First-principles data

formula  symmetry  theory  remark  calculated band gap [eV]  measured
ScAgP₂S₆  P3̄1c  HSE06+D3  -  2.94  -
SbBO₃  Pc  HSE06  -  4.74  -
BiTlS₂  R3̄m  r2SCAN  -  0.72  band gap = 0.4 eV
Hf₁₅MgLi₄N₂₀  P4/m  r2SCAN  -  0.00  -
Ho6ReO12  P21/c  HSE06  4f levels left out  2.20  -
Hg₂Se₅  C2  HSE06  -  1.69  -
SnZr₃O₈  P4̄m2  HSE06  -  5.28  -
Si₂OS₃  P3̄1m  HSE06+D3  -  4.46  -
Sc₅Y₁₀TlK₁₄S₃₀  C2  r2SCAN  -  2.48  -
BiScLi  F4̄3m  r2SCAN  -  0.00  -
AlGaMg₂Li₄  P4̄m2  r2SCAN  -  0.00  -
IrBaP  P2₁3  HSE06  -  0.00  -
LiNbO3-type ZnGeO₃  -  r2SCAN  -  2.37  -
MgBaO₂  P3₁21  HSE06  -  4.71  -
CdCa₂Sb₂  Pm  HSE06  -  0.49  -
Sn₂Cs₄Br₃Cl₉  Amm2  G0W0 with spin-orbit coupling  -  4.83  -
zinc-blende GaSb  F-43m  DD-r2SCANH with spin-orbit coupling  -  0.58  band gap = 0.7 eV (sphalerite)
Ag2Mg7Cd4I18Br6  P312  HSE06  -  3.58  -
Zn₅Rb₂Sb₄  Cmcm  HSE06  -  0.11  -
Y3Ag2AuTe6  P31m  HSE06  -  1.66  -
LiN₃  C2/m  r2SCANh  -  4.95  -
Sn₈LiRb₄TeI₂Cl₁₇  P1  HSEsol  -  2.86  -
ZnLaPO  P4/nmm  HSE06  -  1.48  band gap = 1.5 eV (approximate)
Al₂CO  I4̄2d  HSE06  -  2.82  -